First-principles data

G0W0 from r2SCAN, plus r2SCAN's shift by spin-orbit coupling run on Ba2V4Te3O18 (space group C2/c), on the r2SCAN structure finished: theoretical band gap = 4.7 eV
r2SCAN+rVV10 run on tetragonal Pb2ZrTiO6(110) [perovskite (100)]/cubic ZnSe(100) stack finished: interface dipole = -0.70 eV
DFT-r2SCAN run on Cr5Rh6Zn (space group Immm) finished: energy above hull = 34 meV/atom
r2SCAN with spin–orbit coupling run on MnAgZn3 (space group Cmcm) finished: orbital moments (spins along a, Mn) = 0.007 μB, orbital moments (spins along c, Mn) = 0.007 μB
DFT-r2SCAN run on Cu2CdGeSe2S2 (space group C2) finished: rms displacement at 298 K (Cu, a) = 0.132 Å, rms displacement at 298 K (Cu, b) = 0.131 Å, rms displacement at 298 K (Cu, c) = 0.132 Å, rms displacement at 298 K (Cd, a) = 0.132 Å, rms displacement at 298 K (Cd, b) = 0.121 Å, rms displacement at 298 K (Cd, c) = 0.120 Å
DFT-r2SCAN run on Sr2PtIrN2 (space group Pmmm) finished: quadrupole coupling size (Ir) = 1113 MHz, highest NQR line (Ir) = 557 MHz
DFT-r2SCAN run on Cu2Al2TeSe3 (space group C2) (remark: signs depend on the cell's orientation) finished: Pockels coefficient (r12) = -0.42 pm/V, Pockels coefficient (r61) = -0.14 pm/V
r2SCAN with spin–orbit coupling run on FeRh2Pt5 (space group Fmmm) finished: magnetic anisotropy constant = 0.98 MJ/m³, magnetic anisotropy energy = 0.72 meV per magnetic atom, magnetic anisotropy field = 3.4 T, magnetic hardness parameter = 1.55, bound on the energy product = 103 kJ/m³
r2SCAN with HSE06 band edges run on triclinic WO3 (space group P-1), antimony substitutional on tungsten (Sb_W), site 2i at 0.25 0.53 0.72, in the growth that favours it most finished: formation energy with Fermi level in mid gap = 1.49 eV
r2SCAN+rVV10 run on tetragonal AlGaAs2(001) [zincblende (100)]/tetragonal AgAuF4(100) stack finished: work of separation = 4.12 J/m²
DFT-HSE06 run on K3PaPu2S6 (space group C2/m) finished: theoretical band gap = 0.4 eV
HSE06 with spin–orbit coupling run on MnAlSi (space group Pnma) finished: undoped conductivity over relaxation time (a, 900 K) = 9.9e-05 ×10¹⁸ per Ω m s, undoped conductivity over relaxation time (b, 900 K) = 0.00014 ×10¹⁸ per Ω m s, undoped conductivity over relaxation time (c, 900 K) = 7.8e-05 ×10¹⁸ per Ω m s
r2SCAN+rVV10 shifted to the HSE06 gap run on RhGeS3 (space group C2/m) finished: onset of direct absorption at 10 per μm = 1.68 eV, direct absorption at 589 nm = 19 per μm
r2SCAN+rVV10 run on La3IrSb (space group Pnma) finished: field gradient Vzz (Ir) = -22.6 ×10²¹ V/m², field gradient's asymmetry (Ir) = 0.61, quadrupole coupling size (Ir) = 445 MHz, highest NQR line (Ir) = 236 MHz
HSE06 with spin–orbit coupling run on BiSb3Te6 (space group Cm) finished: undoped Seebeck coefficient (best conducting, 300 K) = 9 μV/K, undoped Seebeck coefficient (best conducting, 900 K) = 9 μV/K, undoped Seebeck coefficient (second, 300 K) = -11 μV/K
HSE06 with spin–orbit coupling run on MgTiSiO5 (space group Cc), conduction-band electrons finished: highest power factor over relaxation time (300 K) = 17 ×10¹⁰ W/(m K² s), highest power factor over relaxation time (600 K) = 33 ×10¹⁰ W/(m K² s), highest power factor over relaxation time (900 K) = 39 ×10¹⁰ W/(m K² s)